α-lithium aluminum oxide, (11-20) surface, 5.7 Å slab by revPBE => conduction band minimum below the vacuum level 2.23 eV
CaMg2Bi2 in P-3m1, (0001) surface, 22.8 Å film by PW91 => conduction band minimum below the vacuum level 2.88 eV
2H-aluminium phosphide, (10-10) surface, 6.7 Å slab by DFT-LDA => conduction band minimum below the vacuum level 4.18 eV
HfO2 (hafnia) in P42/nmc, (100) surface, 5.4 Å slab by HSE06@PBE => conduction band minimum below the vacuum level 1.75 eV; vs measured: HfO2 (phase not stated): electron affinity 2.7 eV